Calculated properties

1. wurtzite-structure Al₀.₆₇Sc₀.₃₃N with 12.5% cation-site occupancy by hafnium and 4.17% charge-compensating metal-site vacancies, cell and ions relaxed to zero stress, single Al₂₄Sc₁₆Hf₆N₄₈ SQS cell: r2SCAN+rVV10 low-frequency dielectric constant for E ⊥ c, clamped cell 10.16, ε33^S (static) 19.16
2. Gd-doped wurtzite Al₀.₈₃Sc₀.₁₇N with Gd on 12.5% of cation sites, cell and ions relaxed to zero stress, single Al₃₄Sc₈Gd₆N₄₈ SQS cell: DFT-HSE06 low-frequency dielectric constant for E ⊥ c, clamped cell 9.59, ε33^S (static) 12.77
3. wurtzite GaN with Li on 8.33% of the cation sites and Si on 16.7% of the cation sites, stress-free, one quasi-random Ga36Si8Li4N48 cell: r2SCAN+rVV10 (remark: not checked against measurements) low-frequency dielectric constant for E ⊥ c, clamped cell 9.65, ε33^S (static) 10.31
4. B-doped wurtzite GaN with B on 4.17% of cation sites, (0001) epitaxial film, -3% biaxial strain, alloy modeled by one Ga₄₆B₂N₄₈ SQS: DFT-PBEsol (remark: not checked against measurements) low-frequency dielectric constant for E ⊥ c, clamped cell 9.42, ε33^S (static) 10.92
5. La-doped wurtzite Ga₀.₇₅Sc₀.₂₅N with La on 16.7% of cation sites, cell and ions relaxed to zero stress, single Ga₂₈Sc₁₂La₈N₄₈ SQS cell: DFT (LDA) (remark: not checked against measurements) low-frequency dielectric constant for E ⊥ c, clamped cell 14.34, ε33^S (static) 17.61
6. wurtzite GaN with 8.33% Mg and 4.17% Nb on the cation sublattice, cell and ions relaxed to zero stress, single Ga₄₂Mg₄Nb₂N₄₈ SQS cell: DFT-r2SCAN (remark: not checked against measurements) low-frequency dielectric constant for E ⊥ c, clamped cell 10.05, ε33^S (static) 11.29
7. wurtzite AlN with 8.33% Ca and 8.33% Hf on the cation sublattice, cell and ions relaxed to zero stress, single Al₄₀Ca₄Hf₄N₄₈ SQS cell: DFT (LDA) low-frequency dielectric constant for E ⊥ c, clamped cell 9.08, ε33^S (static) 11.46
8. Sc-doped wurtzite GaN with Sc on 41.7% of cation sites, cell and ions relaxed to zero stress, single Ga₂₈Sc₂₀N₄₈ SQS cell: DFT (LDA) (remark: not checked against measurements) low-frequency dielectric constant for E ⊥ c, clamped cell 11.20, ε33^S (static) 14.25
9. wurtzite Al0.67Sc0.33N with Zn on 4.17% of the cation sites and O on 4.17% of the anion sites, stress-free, one quasi-random Al30Sc16Zn2N46O2 cell: r2SCAN+rVV10 low-frequency dielectric constant for E ⊥ c, clamped cell 9.44, ε33^S (static) 14.38
10. wurtzite AlN with 8.33% Ca and 8.33% Ti on the cation sublattice, (0001) epitaxial film, 0% biaxial strain, alloy modeled by one Al₄₀Ca₄Ti₄N₄₈ SQS: DFT-PBEsol (remark: not checked against measurements) low-frequency dielectric constant for E ⊥ c, clamped cell 9.60, ε33^S (static) 12.18
11. wurtzite AlN with 16.7% Mg and 16.7% Si on the cation sublattice, (0001) epitaxial film, +3% biaxial strain, alloy modeled by one Al₃₂Mg₈Si₈N₄₈ SQS: DFT-r2SCAN (remark: not checked against measurements) low-frequency dielectric constant for E ⊥ c, clamped cell 8.86, ε33^S (static) 9.98
12. In-doped wurtzite Al₀.₈₃Sc₀.₁₇N with In on 8.33% of cation sites, cell and ions relaxed to zero stress, single Al₃₆Sc₈In₄N₄₈ SQS cell: DFT-r2SCAN low-frequency dielectric constant for E ⊥ c, clamped cell 8.96, ε33^S (static) 11.18
13. wurtzite Al0.67Sc0.33N with Si on 12.5% of the cation sites and compensating vacancies on 4.17% of the cation sites, stress-free, one quasi-random Al24Sc16Si6N48 cell: DFT (LDA) low-frequency dielectric constant for E ⊥ c, clamped cell 10.25, ε33^S (static) 13.47
14. Lu-doped wurtzite Al₀.₈₃Sc₀.₁₇N with Lu on 2.08% of cation sites, cell and ions relaxed to zero stress, single Al₃₉Sc₈LuN₄₈ SQS cell: DFT-HSE06 low-frequency dielectric constant for E ⊥ c, clamped cell 8.60, ε33^S (static) 10.88
15. wurtzite AlN with Sc on 8.33% of the cation sites, (0001) film at -3% biaxial strain, one quasi-random Al44Sc4N48 cell: DFT (LDA) (remark: not checked against measurements) low-frequency dielectric constant for E ⊥ c, clamped cell 8.19, ε33^S (static) 9.60
16. La-doped wurtzite Al₀.₈₃Sc₀.₁₇N with La on 16.7% of cation sites, cell and ions relaxed to zero stress, single Al₃₂Sc₈La₈N₄₈ SQS cell: DFT (LDA) low-frequency dielectric constant for E ⊥ c, clamped cell 13.02, ε33^S (static) 16.37